Simulation summary

Calculations on the (001) facet of Ag₂Al (No. 15) (slab thickness = 6.9 Å) with r²SCAN yield an E_vac − EF of 4.66 eV.
Calculations on the (100) surface of CaRuAsF (P4/nmm) (12.1 Å film) with AM05 yield an E_vac − EF of 3.40 eV.
Calculations on the (100) facet of La₃Cu₂Zn₇ (No. 12) (slab thickness = 13.2 Å) with HSE yield an E_vac − EF of 3.12 eV.
Calculations on the (010) surface of Ba2Al (C2/m) (4.5 Å film) with GGA-PBEsol yield an E_vac − EF of 2.28 eV.
Calculations on the (11-20) facet of Sc₃S₂ (No. 166) (slab thickness = 5.3 Å) with LDA yield an E_vac − EF of 2.84 eV.
With r²SCAN, we obtain for the (110) surface of Mg2Zn3Al2 (C2/m) (11.1 Å film) an E_vac − EF of 3.64 eV.
Calculations on a neutral tantalum vacancy (11-fold site) in a sheet of Ta₂Te₃ (cell size N_atoms = 30) with r2SCAN+SOC (remark: doubtful) yield an E_vac − EF of 4.63 eV.
With HSE, we obtain for a thin film exposing the (110) face of ScAuAgGa (~9 Å thick, outermost Ag replaced by Cu) an E_vac − EF of 3.89 eV.